Simulation summary

compound & system & theory & remark & σ$_{ion}$ (total, electron impact, 50 eV) [Å²] & σ$_{ion}$ (total, electron impact, 70 eV) [Å²] & σ$_{ion}$ (total, electron impact, 100 eV) [Å²] & σ$_{ion}$ (total, electron impact, 200 eV) [Å²] & σ$_{ion}$ (total, electron impact, 500 eV) [Å²] & σ$_{ion}$ (total, electron impact, 1000 eV) [Å²] \\
\hline
gaseous Hf(MeCp)(NMe2)3 & name: tris(dimethylamido)(methylcyclopentadienyl)hafnium & binary-encounter-Bethe (BEB) theory on G0W0 levels//ωB97X-D3(BJ) & not checked against measurements & 45.2 & 47.3 & 45.7 & 35.9 & 20.9 & 12.6 \\